At the r2SCAN+SOC level, a (100)-oriented PtZr2Si2Ge surface (space group Pmn2_1) (thickness t = 6.0 Å) shows a density of states within about 0.2 eV of the Fermi level of 0.526 states/eV per atom.
According to r2SCAN+SOC, a (100)-oriented AuIrTi surface (space group C2/m) (thickness t = 17.4 Å) has a density of states within about 0.2 eV of the Fermi level of 0.702 states/eV per atom.
According to PBEsol, CaTl3 (space group Pm-3m) has a density of states within about 0.2 eV of the Fermi level of 0.548 states/eV per atom and a mean Fermi velocity of 8.947 10⁵ m/s.
At the HSE12 level, the (010) surface of Ti3S (space group Cmcm) (9.2 Å film) shows a density of states within about 0.2 eV of the Fermi level of 0.519 states/eV per atom.
According to PBEsol, the (100) surface of Nb4Pt (space group Fmmm) (6.9 Å film) has a density of states within about 0.2 eV of the Fermi level of 1.419 states/eV per atom.
At the r2SCAN+D4 level, BiCuYb (space group P6_3mc) (remark: doubtful) shows a density of states within about 0.2 eV of the Fermi level of 0.849 states/eV per atom.
According to r2SCAN, SnPd6Te2 (space group I4mm) has a density of states within about 0.2 eV of the Fermi level of 0.401 states/eV per atom.
According to HSE06, the (100) surface of AuSn5P4 (space group I4/mmm) (3.9 Å film) (remark: doubtful) has a density of states within about 0.2 eV of the Fermi level of 0.365 states/eV per atom.
At the r2SCAN+SOC level, Al3Y2Si2 (space group C2/m) shows a density of states within about 0.2 eV of the Fermi level of 0.278 states/eV per atom.
According to HSE06, a (110)-oriented Cu4AgCo surface (space group P4mm) (thickness t = 7.3 Å) has a density of states within about 0.2 eV of the Fermi level of 0.290 states/eV per atom and a largest spin moment on one atom of 2.199 μB.
According to PBEsol, a (110)-oriented AuPtFe2 surface (space group P4/mmm) (thickness t = 5.7 Å) has a density of states within about 0.2 eV of the Fermi level of 0.869 states/eV per atom, a spin polarisation near the Fermi level of -57.86 % and a largest spin moment on one atom of 3.076 μB.
At the LDA level, the (001) surface of MgIr2O6 (space group P42/mnm) (9.3 Å film) shows a density of states within about 0.2 eV of the Fermi level of 0.691 states/eV per atom.